Simulation summary

| Crystal | Symmetry | System | Functional | Bader charge of Re [e] | Magnetic moment of Re [μB] | Shortest Re-N distance [Å] |
|---|---|---|---|---|---|---|
| ZrN | Fm-3m | substitutional Re on the Zr site (ReZr) | DFT (r2SCAN) | 0.99 | 0 | 2.29 |